Calculated properties

CH2NH on the Ni/Si-terminated (111) surface of NiSi by RPBE//rev-vdW-DF2 (remark: the same calculation in rev-vdW-DF2 missed its lab check on binding energies) -> harmonic free energy of adsorption at 10 Pa (200 °C) -0.30 eV, harmonic free energy of adsorption at 10 Pa (300 °C) -0.02 eV, harmonic free energy of adsorption at 10 Pa (400 °C) 0.26 eV
Al(CH3)Cl2/Mo(321) by optB88-vdW//rev-vdW-DF2 (remark: the same calculation in rev-vdW-DF2 missed its lab check on binding energies; some starts fell apart, so it may be short-lived) -> harmonic free energy of adsorption at 10 Pa (200 °C) -1.67 eV, harmonic free energy of adsorption at 10 Pa (300 °C) -1.40 eV, harmonic free energy of adsorption at 10 Pa (400 °C) -1.12 eV
Al(N(CH3)2)(C2H5)2 adsorbed on Al/Sc-terminated Al3Sc(111) by optB88-vdW//rev-vdW-DF2 (remark: the same calculation in rev-vdW-DF2 missed its lab check on binding energies) -> harmonic free energy of adsorption at 10 Pa (200 °C) -0.40 eV, harmonic free energy of adsorption at 10 Pa (300 °C) -0.08 eV, harmonic free energy of adsorption at 10 Pa (400 °C) 0.23 eV
Al(CH2CHCH2)(N(CH3)2)2 adsorbed on Al/Rh-terminated RhAl(110) by rev-vdW-DF2 (remark: this method missed its lab check on binding energies) -> harmonic free energy of adsorption at 10 Pa (200 °C) -1.47 eV, harmonic free energy of adsorption at 10 Pa (300 °C) -1.11 eV, harmonic free energy of adsorption at 10 Pa (400 °C) -0.76 eV
SiH3OC(CH3)(CHC(CH3)(O)) adsorbed on Ir(111) by optB88-vdW//rev-vdW-DF2 (remark: the same calculation in rev-vdW-DF2 missed its lab check on binding energies; a lower, chelated state may have been missed) -> harmonic free energy of adsorption at 10 Pa (200 °C) -0.13 eV, harmonic free energy of adsorption at 10 Pa (300 °C) 0.17 eV, harmonic free energy of adsorption at 10 Pa (400 °C) 0.46 eV
SiCl2I2 on Si-terminated TaSi2(10-12) by r²SCAN+rVV10//rev-vdW-DF2 (remark: the same calculation in rev-vdW-DF2 missed its lab check on binding energies) -> harmonic free energy of adsorption at 10 Pa (200 °C) 0.76 eV, harmonic free energy of adsorption at 10 Pa (300 °C) 1.02 eV, harmonic free energy of adsorption at 10 Pa (400 °C) 1.28 eV
CH2NH bound to the Si-terminated (210) face of HfSi (unit cell with b < c < a) by RPBE//rev-vdW-DF2 (remark: the same calculation in rev-vdW-DF2 missed its lab check on binding energies) -> harmonic free energy of adsorption at 10 Pa (200 °C) 0.31 eV, harmonic free energy of adsorption at 10 Pa (300 °C) 0.58 eV, harmonic free energy of adsorption at 10 Pa (400 °C) 0.85 eV
CH3NCH2 on Al-terminated RuAl(100) by r²SCAN+rVV10//rev-vdW-DF2 (remark: the same calculation in rev-vdW-DF2 missed its lab check on binding energies) -> harmonic free energy of adsorption at 10 Pa (200 °C) -0.22 eV, harmonic free energy of adsorption at 10 Pa (300 °C) 0.05 eV, harmonic free energy of adsorption at 10 Pa (400 °C) 0.32 eV
cyclo[CH2CH2CH2CH2CH2] adsorbed on Ni-terminated δ-Ni2Si(100) (axes b < a < c) by rev-vdW-DF2 (remark: this method missed its lab check on binding energies) -> harmonic free energy of adsorption at 10 Pa (200 °C) 0.47 eV, harmonic free energy of adsorption at 10 Pa (300 °C) 0.71 eV, harmonic free energy of adsorption at 10 Pa (400 °C) 0.94 eV
CO2 adsorbed on Pt(111) by r²SCAN+rVV10//rev-vdW-DF2 (remark: the same calculation in rev-vdW-DF2 missed its lab check on binding energies) -> harmonic free energy of adsorption at 10 Pa (200 °C) 0.68 eV, harmonic free energy of adsorption at 10 Pa (300 °C) 0.87 eV, harmonic free energy of adsorption at 10 Pa (400 °C) 1.05 eV
CO2 adsorbed on Si-terminated IrSi(011) (axes b < a < c) by r²SCAN+rVV10//rev-vdW-DF2 (remark: the same calculation in rev-vdW-DF2 missed its lab check on binding energies) -> harmonic free energy of adsorption at 10 Pa (200 °C) -0.05 eV, harmonic free energy of adsorption at 10 Pa (300 °C) 0.20 eV, harmonic free energy of adsorption at 10 Pa (400 °C) 0.44 eV
Si2H6 adsorbate on a Si/Ti-terminated (131) slab of C54-type TiSi2 (bulk axes a < b < c) by optB88-vdW//rev-vdW-DF2 (remark: the same calculation in rev-vdW-DF2 missed its lab check on binding energies) -> harmonic free energy of adsorption at 10 Pa (200 °C) -0.38 eV, harmonic free energy of adsorption at 10 Pa (300 °C) -0.12 eV, harmonic free energy of adsorption at 10 Pa (400 °C) 0.13 eV
PH3/Rh(111) by r²SCAN+rVV10//rev-vdW-DF2 (remark: the same calculation in rev-vdW-DF2 missed its lab check on binding energies; the slab's lower magnetic state isn't used) -> harmonic free energy of adsorption at 10 Pa (200 °C) -0.80 eV, harmonic free energy of adsorption at 10 Pa (300 °C) -0.58 eV, harmonic free energy of adsorption at 10 Pa (400 °C) -0.36 eV
CpH adsorbed on Ru(10-15) by optB88-vdW//rev-vdW-DF2 (remark: the same calculation in rev-vdW-DF2 missed its lab check on binding energies) -> harmonic free energy of adsorption at 10 Pa (200 °C) -1.43 eV, harmonic free energy of adsorption at 10 Pa (300 °C) -1.16 eV, harmonic free energy of adsorption at 10 Pa (400 °C) -0.89 eV
SiCl3I on Si-terminated MnP-type RhSi(011), axes b < a < c by optB88-vdW//rev-vdW-DF2 (remark: the same calculation in rev-vdW-DF2 missed its lab check on binding energies) -> harmonic free energy of adsorption at 10 Pa (200 °C) 0.51 eV, harmonic free energy of adsorption at 10 Pa (300 °C) 0.77 eV, harmonic free energy of adsorption at 10 Pa (400 °C) 1.01 eV
HBr adsorbed on Al-terminated Al3Ta(110) by r²SCAN+rVV10//rev-vdW-DF2 (remark: the same calculation in rev-vdW-DF2 missed its lab check on binding energies) -> harmonic free energy of adsorption at 10 Pa (200 °C) 0.68 eV, harmonic free energy of adsorption at 10 Pa (300 °C) 0.88 eV, harmonic free energy of adsorption at 10 Pa (400 °C) 1.07 eV